Calculated properties

## Li8Fe3Pd9 [P4/mmm]
r²SCAN results
remark: the magnetic order is undecided
net magnetization: 0.47 μB per atom

## Sr4Cu3MnO9 [Pm-3n, cubic]
r²SCAN results
net magnetization: 0.00 μB per atom